Computed values

crystal & space group & functional & result \\
\hline
Sn₃NiCu₂S₈ & R3̄m & r²SCAN shifted to the HSE06 gap & ordinary-ray index of refraction at a wavelength of 589 nm 3.45; refractive index for 589 nm light polarised parallel to the c-axis 3.49 \\
NpPaRb₂Te₄ & P2/m & r²SCAN+rVV10 & mean Bader basin volume V_Bader of Rb 29.6 Å^3; mean Bader basin volume V_Bader of Pa 24.8 Å^3; mean Bader basin volume V_Bader of Np 24.4 Å^3; mean Bader basin volume V_Bader of Te 48.8 Å^3 \\
LaRhPtGa2 & P4/nmm & r2SCAN & Re(ε) at 633 nm -0.63; ε2 at 633 nm 13 \\
ordered Mg₀.₅Zn₁.₅Ir & Cmmm & r2SCAN & EFG tensor eigenvalue Vzz for Mg 2.52 ×10²¹ V/m²; electric field gradient asymmetry η at the magnesium nucleus 0.37; magnitude of the Mg quadrupole coupling constant 12.1 MHz; highest NQR transition frequency for Mg 3.54 MHz \\